* alpha-germanium selenide (Pnma), point defect As_Se: r²SCAN+rVV10 minimum As–Ge interatomic distance in charge state 0 2.49 Å, As dopant offset from the lattice site at q = 0 0.13 Å, minimum As–Ge interatomic distance in charge state -1 2.49 Å, As dopant offset from the lattice site at q = -1 0.17 Å
* tetragonal germania, point defect As_O: DFT (r2SCAN) minimum As–Ge interatomic distance in charge state 0 2.18 Å, As dopant offset from the lattice site at q = 0 0.42 Å, minimum As–Ge interatomic distance in charge state -1 2.18 Å, As dopant offset from the lattice site at q = -1 0.66 Å